Computed values

a mean-field microkinetic model on optB88-vdW//rev-vdW-DF2 (worse than guessing on published processes) predicts that thermal ALD of CoSi$_2$ on Si-terminated CoSi$_2$(111) using Co(acac)2 followed by SiCl$_4$ and then H$_2$ (doses: 10 Pa for 2 s then 100 Pa for 10 s then 100 Pa for 10 s, with 5 s purges, acac: acetylacetonate) (remark: this model missed its lab check; growth from the precursor alone may be false; the model has no sink for the precursor's carbon, so any that stays limits growth; saturation is unsure, as dense layers rebuild the surface; no growth of CoSi2, with solid SiO2 favoured; that may be false, as this functional puts deposition too far uphill; not yet steady) has a net Co GPC at 300 °C of 0.00 atoms/nm², a net Si GPC at 300 °C of 0.0063 atoms/nm², a net Co GPC at 400 °C of 0.076 atoms/nm² and a net Si GPC at 400 °C of 0.053 atoms/nm².
a mean-field microkinetic model on RPBE//rev-vdW-DF2 (worse than guessing on published processes) predicts that thermal ALD of CoSi on Co/Si-terminated CoSi(100) from Co(iPr-dad)2, then SiH2I2 (doses: 10 Pa for 2 s then 100 Pa for 10 s, with 5 s purges, iPr-dad: 1,4-diisopropyl-1,4-diazabutadiene) (remark: this model missed its lab check; growth from the precursor alone may be false; the model has no sink for the precursor's carbon, so any that stays limits growth; some by-products' volatility is assumed; no growth of CoSi; that may be false, as this functional puts deposition too far uphill) has a net Co GPC at 100 °C of 0.00 atoms/nm², a net Si GPC at 100 °C of 0.00 atoms/nm², a net Co GPC at 200 °C of 0.00 atoms/nm², a net Si GPC at 200 °C of 0.00 atoms/nm², a net Co GPC at 300 °C of 0.00 atoms/nm² and a net Si GPC at 300 °C of 0.00 atoms/nm².